Calculated properties

- W₃MoN₆ (space group P2₁): r²SCAN largest atomic magnetic moment 0.86 Bohr magnetons, spontaneous magnetization 0.00 T, abs(P(EF)) 0.00 %, energy of the lowest non-ferromagnetic order relative to the ferromagnetic state -27 meV per magnetic atom
- SrSnBi₂ (space group P4/mmm): r2SCAN+rVV10 net magnetization 0.00 μ_B/atom
- Ni5RuAl3Te (space group P4/nmm), (001) surface, slab: large: r²SCAN r²SCAN adsorption energy of H 0.18 eV, OOH adsorption energy using the regularized-restored SCAN (r²SCAN) functional 4.79 eV, r2SCAN adsorption energy of H relative to that of OOH -4.61 eV
- CaGaAlO₄ (space group Imma): r²SCAN bulk modulus B 171 GPa